{"formula": "(001)-oriented AgAl surface", "sg": "Fd-3m", "case": "6.0 Å thin film", "xc": "EAM (force field)", "specific surface energy [J m⁻²]": 1.00}
{"formula": "TlCdCrCl6", "sg": "P312", "case": "(11-20) surface, 6.5 Å film", "xc": "optB88-vdW", "remark": "doubtful: it includes the strain energy of another functional's geometry", "specific surface energy [J m⁻²]": 0.32}